formula  system  method  remark  transition-state destabilization relative to the clean surface, both energies referenced to the gas (positive = less stable) [eV]
HCOOH* decomposition into HCO* and OH* on the Ru(101̄5) surface carrying 1.8 acac groups per nm²  1.69 nm² cell, acac: acetylacetonate  r2SCAN+rVV10//rev-vdW-DF2  the same calculation in rev-vdW-DF2 missed its lab check on clean surfaces' barriers; the clean surface's value is doubtful; the clean surface's cell may differ in width  -0.29